VTaSe5 in Pm, no. 6 ((001) biaxial strain, ε = +1%) was studied in PBE+D3(BJ) (remark: doubtful: the gap is so narrow that the bands may be inverted), where its electron effective mass m* equals 1.59 m_e.
Within revTPSS, rock-salt rubidium bromide in Fm-3m, no. 225 (3 GPa) is found to have an electron effective mass m* of 0.36 m_e.
Experiment gives ZnS (hexagonal (C6v)) an electron mass of 0.28 m_e (single crystal). Within PBEsol, 8H-zinc(II) sulfide in P6_3mc, no. 186 is found to have an electron effective mass m* of 0.17 m_e.
Within PBE, RbLiCd2Cl6 in P4/mmm (at 3 GPa) is found to have an electron effective mass m* of 0.26 m_e.
AlBN2 in Pmc2_1, no. 26 (+3% [100] uniaxial strain, lateral dimensions fixed) was studied in LDA, where its electron effective mass m* equals 0.67 m_e.
SnGe2Si3N8 in Pm was studied in PBE, where its electron effective mass m* equals 0.35 m_e.
WS2 in P63/mmc (-1.5% uniaxial strain along [1-100]) was studied in PBE+D3(BJ) (remark: doubtful), where its electron effective mass m* equals 0.49 m_e.
A sheet of ScSbSeTe2 (+4% biaxial strain in its plane) was studied in r²SCAN, where its electron effective mass m* equals 0.29 m_e.
Within PBEsol, TiSiO4 (titanium orthosilicate) in P2, no. 3 (+3% shear deformation between [100] and [001]) (remark: doubtful) is found to have an electron effective mass m* of 4.92 m_e.
Within PBE, ZrSi2O6 in C2/c, no. 15 (remark: doubtful) is found to have an electron effective mass m* of 4.91 m_e.
tetragonal PbTiO3 in P4mm (+1.6% uniaxial strain along [110]) was studied in PBE (remark: doubtful), where its electron effective mass m* equals 0.81 m_e.
ZnCd2S3 in Imm2, no. 44 was studied in r²SCAN, where its electron effective mass m* equals 0.17 m_e.